Relaxed structures from a DFT study of RhF6 adsorbed on Rh(111) precovered with 23.8 B per nm²

They can include metastable forms and reference structures, such as a clean host or a free molecule. Learned potentials proposed many of the starting structures, and made any amorphous part.

A slab (B24F6Rh65), relaxed in rev-vdW-DF2 with the first 32 atoms held:
95
Lattice="10.7803 0 0 -5.3901 9.336 0 0 0 27.5" pbc="T T F"
Rh 0 1.556 6
Rh 2.695 1.556 6
Rh 5.39 1.556 6
Rh 8.085 1.556 6
Rh -1.347 3.89 6
Rh 1.347 3.89 6
Rh 4.043 3.89 6
Rh 6.738 3.89 6
Rh -2.695 6.224 6
Rh 0 6.224 6
Rh 2.695 6.224 6
Rh 5.39 6.224 6
Rh -4.043 8.558 6
Rh -1.348 8.558 6
Rh 1.348 8.558 6
Rh 4.043 8.558 6
Rh 1.347 0.778 8.2
Rh 4.043 0.778 8.2
Rh 6.738 0.778 8.2
Rh 9.433 0.778 8.2
Rh 0 3.112 8.2
Rh 2.695 3.112 8.2
Rh 5.39 3.112 8.2
Rh 8.085 3.112 8.2
Rh -1.347 5.446 8.2
Rh 1.347 5.446 8.2
Rh 4.043 5.446 8.2
Rh 6.738 5.446 8.2
Rh -2.695 7.78 8.2
Rh 0 7.78 8.2
Rh 2.695 7.78 8.2
Rh 5.39 7.78 8.2
Rh 4.081 2.362 10.325
Rh 6.72 2.382 10.3
Rh -0.009 4.693 10.294
Rh -1.334 6.963 10.343
Rh 8.093 0.033 10.425
Rh -1.317 2.345 10.363
Rh 1.369 2.338 10.432
Rh -4.035 6.997 10.392
Rh 1.357 7.039 10.397
Rh -2.635 9.294 10.422
Rh 0.007 0.014 10.53
Rh 8.095 4.639 10.452
Rh 2.724 4.691 10.483
Rh 4.053 7.007 10.496
Rh 5.398 0.02 10.554
Rh 5.412 4.679 10.812
B 1.579 0.869 11.95
B 2.764 3.079 11.945
B -1.295 5.436 11.936
B 6.875 3.53 12.028
B 1.554 8.367 12.032
B 9.114 1.184 12.081
B 5.471 6.621 12.051
B 3.952 4.843 12.357
Rh 0.862 3.959 12.488
Rh 6.999 1.242 12.594
Rh 3.83 1.302 12.625
Rh -1.465 8.044 12.613
Rh 2.313 6.203 12.7
Rh -1.872 3.3 12.777
Rh -4.139 8.291 12.857
Rh 3.736 8.545 12.883
Rh 7.388 5.655 12.958
Rh 0.044 1.39 13.364
Rh 5.733 3.402 13.719
Rh -0.747 5.65 13.943
Rh 3.075 3.674 13.999
Rh 4.849 6.117 13.974
Rh 0.944 8.352 14.051
B 5.698 1.203 14.18
B -0.356 3.477 14.207
B -2.6 7.165 14.223
B 1.187 2.791 14.53
B 5.362 8.973 14.499
B 4.227 1.979 14.642
B 1.344 6.115 14.641
B -0.95 7.688 14.579
B 4.373 0.136 14.684
B 0.99 4.477 14.698
B 2.652 7.151 14.688
B 6.537 5.006 14.771
Rh 2.336 1.024 14.877
B 4.051 7.921 14.91
B -3.829 8.298 14.968
B -2.218 8.364 15.618
B 5.509 7.779 15.777
F 7.063 4.965 16.011
F -2.096 8.043 16.976
F 5.459 7.617 17.152
Rh -3.506 6.489 17.768
F -1.946 5.52 18.109
F 6.058 5.254 18.458
F -3.469 7.651 19.217

A slab (B24F6Rh65), relaxed in rev-vdW-DF2 with the first 32 atoms held:
95
Lattice="10.7803 0 0 -5.3901 9.336 0 0 0 27.5" pbc="T T F"
Rh 0 1.556 6
Rh 2.695 1.556 6
Rh 5.39 1.556 6
Rh 8.085 1.556 6
Rh -1.347 3.89 6
Rh 1.347 3.89 6
Rh 4.043 3.89 6
Rh 6.738 3.89 6
Rh -2.695 6.224 6
Rh 0 6.224 6
Rh 2.695 6.224 6
Rh 5.39 6.224 6
Rh -4.043 8.558 6
Rh -1.348 8.558 6
Rh 1.348 8.558 6
Rh 4.043 8.558 6
Rh 1.347 0.778 8.2
Rh 4.043 0.778 8.2
Rh 6.738 0.778 8.2
Rh 9.433 0.778 8.2
Rh 0 3.112 8.2
Rh 2.695 3.112 8.2
Rh 5.39 3.112 8.2
Rh 8.085 3.112 8.2
Rh -1.347 5.446 8.2
Rh 1.347 5.446 8.2
Rh 4.043 5.446 8.2
Rh 6.738 5.446 8.2
Rh -2.695 7.78 8.2
Rh 0 7.78 8.2
Rh 2.695 7.78 8.2
Rh 5.39 7.78 8.2
Rh -0.014 4.707 10.229
Rh 6.679 2.342 10.331
Rh 4.073 2.304 10.449
Rh -1.333 2.372 10.388
Rh 2.661 4.641 10.437
Rh 8.083 4.649 10.441
Rh -4.021 6.996 10.413
Rh -1.335 7.006 10.419
Rh 1.353 7.007 10.393
Rh 2.703 9.322 10.388
Rh 1.391 2.317 10.46
Rh 4.049 6.967 10.503
Rh -5.351 9.326 10.472
Rh -2.648 9.318 10.49
Rh 0.024 9.311 10.553
Rh 5.426 4.637 10.665
B 9.488 0.903 11.816
B -1.263 5.443 11.891
B 1.489 8.457 11.916
B 6.935 3.597 11.971
B 3.957 5.375 12.004
B 5.5 6.505 12.021
B 1.381 0.823 12.055
B 2.935 1.755 12.067
Rh 0.796 3.952 12.383
Rh 7.568 1.409 12.612
Rh -1.606 8.212 12.738
Rh -1.782 3.545 12.835
Rh 2.162 6.177 12.805
Rh -4.403 8.279 12.939
Rh 3.659 8.44 12.926
Rh -3.233 5.849 12.981
Rh 4.93 1.45 13.191
Rh 3.261 3.617 13.183
Rh -0.168 1.5 13.53
Rh 6.352 3.541 13.92
Rh -0.642 5.678 13.945
Rh 1.029 8.52 13.909
Rh 4.851 5.977 13.96
Rh 2.425 1.012 14.067
B -0.134 3.568 14.25
B 1.477 2.906 14.292
B 1.295 4.695 14.335
B -2.314 7.039 14.376
B 5.018 9.075 14.448
B 4.551 0.016 14.501
B 6.798 1.385 14.48
B 4.45 2.971 14.677
B 1.133 6.466 14.723
B 2.582 7.25 14.777
B -0.698 7.625 14.762
B 6.694 5.388 14.853
B 4.088 7.728 15.013
B -3.679 8.356 15.055
B 5.696 7.597 15.173
B -2.097 8.527 15.199
F 7.242 1.398 15.767
F 4.242 2.926 16.02
F 7.138 5.296 16.129
Rh 6.317 3.165 16.908
F 8.017 3.247 17.663
F 5.672 1.65 17.788
F 5.439 4.452 17.932

A slab (B24Rh64), relaxed in rev-vdW-DF2 with the first 32 atoms held:
88
Lattice="10.7803 0 0 -5.3901 9.336 0 0 0 27.5" pbc="T T F"
Rh 0 1.556 6
Rh 2.695 1.556 6
Rh 5.39 1.556 6
Rh 8.085 1.556 6
Rh -1.347 3.89 6
Rh 1.347 3.89 6
Rh 4.043 3.89 6
Rh 6.738 3.89 6
Rh -2.695 6.224 6
Rh 0 6.224 6
Rh 2.695 6.224 6
Rh 5.39 6.224 6
Rh -4.043 8.558 6
Rh -1.348 8.558 6
Rh 1.348 8.558 6
Rh 4.043 8.558 6
Rh 1.347 0.778 8.2
Rh 4.043 0.778 8.2
Rh 6.738 0.778 8.2
Rh 9.433 0.778 8.2
Rh 0 3.112 8.2
Rh 2.695 3.112 8.2
Rh 5.39 3.112 8.2
Rh 8.085 3.112 8.2
Rh -1.347 5.446 8.2
Rh 1.347 5.446 8.2
Rh 4.043 5.446 8.2
Rh 6.738 5.446 8.2
Rh -2.695 7.78 8.2
Rh 0 7.78 8.2
Rh 2.695 7.78 8.2
Rh 5.39 7.78 8.2
Rh 4.075 2.338 10.312
Rh 6.721 2.383 10.298
Rh -0.008 4.684 10.325
Rh 8.062 0.036 10.39
Rh 10.769 0.015 10.437
Rh 1.372 2.292 10.389
Rh -3.999 6.976 10.4
Rh -1.343 6.981 10.408
Rh 1.32 7.041 10.397
Rh 3.967 6.961 10.429
Rh -2.628 9.324 10.426
Rh 5.405 0.018 10.547
Rh -1.328 2.313 10.481
Rh 8.077 4.638 10.461
Rh 2.66 4.652 10.461
Rh 5.391 4.659 10.705
B 5.386 7.657 11.76
B 2.814 2.98 11.943
B -1.232 5.327 11.914
B 6.899 3.653 12.011
B 1.618 8.434 11.996
B 0.622 1.355 12.065
B 3.824 4.686 12.203
B 9.238 1.414 12.383
Rh 0.866 3.726 12.534
Rh 7.127 1.384 12.605
Rh 4.163 1.411 12.682
Rh 2.199 6.206 12.72
Rh -1.394 8.184 12.68
Rh -4.01 8.791 12.753
Rh -1.869 3.439 12.941
Rh -3.162 5.95 12.905
Rh 3.737 8.691 12.892
Rh 4.889 6.189 13.139
Rh 5.928 3.659 13.804
Rh -0.57 5.713 13.897
Rh -0.102 1.472 13.977
Rh 3.159 3.692 13.955
Rh 1.121 8.527 14.034
B 5.896 1.399 14.233
B -0.248 3.628 14.398
B -2.24 7.085 14.356
B 6.315 5.564 14.537
B 1.355 6.335 14.65
B 2.747 7.292 14.628
B 4.644 0.303 14.711
B 4.41 2.154 14.675
B 1.177 4.627 14.674
B -0.636 7.713 14.659
B 5.572 8.799 14.675
B 1.291 2.916 14.758
B 4.286 7.696 14.768
Rh 2.519 1.132 14.933
B -3.587 8.314 14.904
B 5.906 7.149 15.044
B -1.988 8.556 15.167
